## c-indium oxide, substitutional N on the O site neighboring H in an interstitial position (N_{O}–H_{i}), overall spin moment 1 μB when the defect charge is +1, 0 μB when it is 0, metastable arrangement when it is 0
r2SCAN results
remark: one charge is never the lowest (negative U); such energies were too low in their lab check
vertical photoionization energy for electron emission from charge state 0: 1.54 eV